Computed values

A (101̄1)-oriented surface of Bi₃OSe₃ [P6₃/m] was studied in r2SCAN+rVV10, where its surface energy per unit area equals 0.31 J/m^2.
A (0 1 0)-oriented surface of mullite-type Bi₂Ga₄O₉ was studied in r2SCAN, where its surface energy per unit area equals 0.79 J/m^2.
A (3 3 1)-oriented surface of WRu₂Zn [Fm3̄m] was studied in r2SCAN, where its surface energy per unit area equals 3.00 J/m^2.
The (100) surface of Mg5NbRh6 [Cmmm] was studied in r2SCAN, where its surface energy per unit area equals 1.81 J/m^2.
Within r2SCAN, a (0 1 1)-oriented surface of Ca₃Ga₁₁ [Immm] is found to have a surface energy per unit area of 0.73 J/m^2.
Within r2SCAN+rVV10, a (1 1 1̄)-oriented surface of BaBiSb [P2₁/m] is found to have a surface energy per unit area of 0.51 J/m^2.
A (0 0 1)-oriented surface of Ag₈Cd₄Ge₃NbTe₁₂Se₄ [Cm] was studied in r2SCAN+rVV10, where its surface energy per unit area equals 0.37 J/m^2.
A (4 1 1)-oriented surface of Nb₅GaSn₂ [I4/mcm] was studied in r2SCAN+rVV10, where its surface energy per unit area equals 2.24 J/m^2.
The (112) surface of Ga4SnSb2S [I-42m] was studied in r2SCAN+rVV10 (remark: may be polar), where its surface energy per unit area equals 0.75 J/m^2.
A (1 0 1)-oriented surface of Ta₄GaB [P4/mcc] was studied in r2SCAN, where its surface energy per unit area equals 3.04 J/m^2.
A (0 1 0)-oriented surface of Zn₂AlO₂N [Cmc2₁] was studied in r2SCAN, where its surface energy per unit area equals 1.42 J/m^2.
Within r2SCAN, the (111) surface of Ca3Ni4Ga4 [I-43m] (no spin) is found to have a surface energy per unit area of 1.31 J/m^2.
A (2 0 1)-oriented surface of PdInSb [P4₂/mmc] was studied in r2SCAN, where its surface energy per unit area equals 0.60 J/m^2.
Within r2SCAN, a (0 1 0)-oriented surface of TaNbW [Fmm2] is found to have a surface energy per unit area of 2.70 J/m^2.
Within r2SCAN, a (0 0 1)-oriented surface of MnP-type IrSi is found to have a surface energy per unit area of 2.34 J/m^2.
Within r2SCAN, a (101̄1)-oriented surface of TiP-type ZrAs is found to have a surface energy per unit area of 1.35 J/m^2.
A (1 1 1)-oriented surface of LaPd₂Au [P4/mmm] was studied in r2SCAN, where its surface energy per unit area equals 0.85 J/m^2.
The (101) surface of La2Sc2O5 [Imma] was studied in r2SCAN+rVV10, where its surface energy per unit area equals 1.29 J/m^2.
Within r2SCAN, a (2 0 1̄)-oriented surface of LaCu₃Si₂ [C2/m] is found to have a surface energy per unit area of 1.20 J/m^2.
Within r2SCAN, a (1 0 0)-oriented surface of Zr₃Ni₃C [Fd3̄m] (spin polarisation off) is found to have a surface energy per unit area of 2.30 J/m^2.
Within r2SCAN+rVV10, a (1 0 0)-oriented surface of Sr₃CdO [P4/mmm] is found to have a surface energy per unit area of 0.60 J/m^2.
A (1 1 0)-oriented surface of Na₂Mn(SO₄)₂ [C2/c] was studied in r2SCAN+U, where its surface energy per unit area equals 0.48 J/m^2.
The (11-22) surface of Mg2MnF6 [P-31m] was studied in r2SCAN+U, where its surface energy per unit area equals 0.72 J/m^2.
A (1 0 2)-oriented surface of BeAl₂SiN₄ [I4̄2m] was studied in r2SCAN+rVV10, where its surface energy per unit area equals 2.80 J/m^2.
A (0 1 0)-oriented surface of P₂Te₂O₉ [Cc] was studied in r2SCAN, where its surface energy per unit area equals 0.77 J/m^2.
A (0 0 1)-oriented surface of C₄S₂F₁₂ [P2₁/c] was studied in r2SCAN+rVV10, where its surface energy per unit area equals 0.12 J/m^2.
Within r2SCAN+D4, a (1 0 2̄)-oriented surface of AgHgBr₃ [P2₁/m] (remark: perhaps lowered by a distortion) is found to have a surface energy per unit area of 0.19 J/m^2.
The (114) surface of chalcopyrite BeSnAs2 [I-42d] was studied in r2SCAN+rVV10, where its surface energy per unit area equals 1.06 J/m^2.
Within r2SCAN, a (3 1 2̄)-oriented surface of HfTi₄N₄ [C2/m] is found to have a surface energy per unit area of 1.62 J/m^2.
Within r2SCAN, a (3 1 1̄)-oriented surface of Zr₄Zn₂O [C2/m] is found to have a surface energy per unit area of 1.64 J/m^2.
Within PBEsol, a (2 1 0)-oriented surface of Zr₅RuSb₂ [I4/mcm] is found to have a surface energy per unit area of 1.53 J/m^2.
Within r2SCAN, a (112̄3)-oriented surface of Zr₂Zn₃Ga [R3̄m] is found to have a surface energy per unit area of 1.71 J/m^2.